Computed values

Cu4Se5S (Pmmn) / r2SCAN / cell volume per atom 19 Å3/atom